First-principles data

Within r2SCAN, the neutral La self-interstitial (La_i) in CaGe2LaNi4 (P-6m2, no. 187) (simulation box of 32 atoms) is found to have a maximum displacement of a host atom from its unrelaxed position of 2.453 Å.

Within r2SCAN, neutral Xe at an interstitial site (Xe_i) in As2BiLa6P3 (C2/m, no. 12) (simulation box of 36 atoms) is found to have a maximum displacement of a host atom from its unrelaxed position of 2.776 Å.

A neutral Ni interstitial in SrNiGe2 (P2/m) (32-atom cell) was studied in r2SCAN, where its maximum displacement of a host atom from its unrelaxed position equals 0.453 Å.

Within r2SCAN+D3(BJ), a neutral Se vacancy (site 2 of 2) in ZrSe2Br2 (C2/m) (30-atom cell) is found to have a maximum displacement of a host atom from its unrelaxed position of 1.082 Å.

A neutral N monovacancy (V_N) in AlBGa2N4 (P-42m, no. 111) (simulation box of 32 atoms) was studied in HSE06, where its maximum displacement of a host atom from its unrelaxed position equals 0.254 Å.

Within r2SCAN, a neutral Zr interstitial in Y2ZrP3 (I4/mmm) (30-atom cell) is found to have a maximum displacement of a host atom from its unrelaxed position of 1.219 Å.

Neutral N at an interstitial site (N_i) in GaPt6Ti (P4/mmm, no. 123) (simulation box of 32 atoms) was studied in r2SCAN, where its maximum displacement of a host atom from its unrelaxed position equals 0.246 Å.

Within PBEsol, a neutral H interstitial in YAuSi (Pnma) (24-atom cell) is found to have a maximum displacement of a host atom from its unrelaxed position of 0.141 Å.

Within r2SCAN, a neutral Au monovacancy (V_Au) (next to 6 Au, 2 Ga and 4 Y) in Au7Ga4Y3 (P-1, no. 2) (simulation box of 28 atoms) is found to have a maximum displacement of a host atom from its unrelaxed position of 2.308 Å.

Neutral H at an interstitial site (H_i) in Hf3N2Sc (P-3m1, no. 164) (simulation box of 36 atoms) was studied in r2SCAN, where its maximum displacement of a host atom from its unrelaxed position equals 0.029 Å.

Within r2SCAN+D3(BJ), the neutral Sn self-interstitial (Sn_i) in S6SnZr2 (P-3m1, no. 164) (simulation box of 36 atoms) is found to have a maximum displacement of a host atom from its unrelaxed position of 0.508 Å.

The neutral F self-interstitial (F_i) in AgF6Fr2K (Fm-3m, no. 225) (simulation box of 30 atoms) was studied in r2SCAN, where its maximum displacement of a host atom from its unrelaxed position equals 0.339 Å.